With DFT (PBEsol), we obtain for a 6-atom Mg cluster on bare RuO2(110) (lowest flat-lying form) (remark: the slab's magnetism may be an artefact) a shortest Mg-Mg distance within the cluster of 2.80 Å, a shortest distance to a surface O atom of 1.94 Å, a net Bader charge on the cluster of 8.46 e, a net Hirshfeld spin moment on the cluster of 0.0 μB and an adhesion energy against the free cluster frozen in this shape (positive if bound) of 15.75 eV.
Calculations on 6-atom Mg cluster on the Mo(110) surface (lowest heaped or upright form) with r2SCAN+rVV10 yield a shortest Mg-Mg distance within the cluster of 2.92 Å, a shortest distance to a surface Mo atom of 2.80 Å, a net Bader charge on the cluster of 5.06 e, a net Hirshfeld spin moment on the cluster of 0.0 μB and an adhesion energy against the free cluster frozen in this shape (positive if bound) of 10.64 eV.
Calculations on a 4-atom Mg cluster on bare monoclinic HfO2(-111) (lowest flat-lying form) with r2SCAN+rVV10 (remark: the flat form isn't level) yield a shortest Mg-Mg distance within the cluster of 2.92 Å, a shortest distance to a surface O atom of 1.94 Å, a net Hirshfeld spin moment on the cluster of 0.3 μB and an adhesion energy against the free cluster frozen in this shape (positive if bound) of 4.54 eV.
Calculations on a 3-atom Mg cluster on θ-TaN(0001), with a full layer of NH in the places of the next N (lowest heaped or upright form) with DFT (PBEsol) (remark: an idealized termination) yield a shortest Mg-Mg distance within the cluster of 3.14 Å, a shortest distance to a surface N atom of 2.07 Å, a net Bader charge on the cluster of 2.27 e, a net Hirshfeld spin moment on the cluster of 0.0 μB and an adhesion energy against the free cluster frozen in this shape (positive if bound) of 3.86 eV.
Calculations on Mg_4 on F-terminated TiN(111), F filling every site of the next N layer (lowest heaped or upright form) with r2SCAN+rVV10 (remark: an idealized termination) yield a shortest Mg-Mg distance within the cluster of 2.86 Å, a shortest distance to a surface F atom of 2.09 Å, a net Bader charge on the cluster of 2.19 e, a net Hirshfeld spin moment on the cluster of 0.0 μB and an adhesion energy against the free cluster frozen in this shape (positive if bound) of 2.04 eV.